ordered Hf0.5Zr0.5O2 (Pc), La_Zr, spin state with total moment 3 μB for defect charge +2 and 2 μB for defect charge +1 | HSE06 hybrid DFT (remark: the same atoms are lower as another defect; the spin is unsure; from an extrapolated curve; such values missed their lab check) | relaxation energy (charge +2, from the geometry of charge +1) 1.07 eV | Huang Rhys factor (charge +2, from the geometry of charge +1) 31